formula & symmetry & system & functional & remark & hydrogen adsorption energy ΔE$_{ads}$ per adatom (referenced to ½ H$_{2}$, negative if favorable, without zero-point correction) [eV] \\
\hline
CoSi$_{2}$ & Fm$\bar{3}$m & suspended (110)-oriented film, 1.13 nm in thickness,, thickness: 6 atomic layers, adsorbate: H (ordered, top side only), coverage: 5 atoms/nm² & PBEsol on rescaled r2SCAN geometries & not checked against measurements & -0.38 \\